DFT results

Task: estimate the optB88-vdW result for WPtS₂Se₂ in Cm, No. 8 (remark: doubtful: it includes the strain energy of another functional's geometry).
Answer: formation energy from the elements -0.37 eV atom⁻¹

Task: estimate the HISS result for Fe₅CoRh₂ in I4/mmm, No. 139.
Answer: calculated band gap E_g 0.00 eV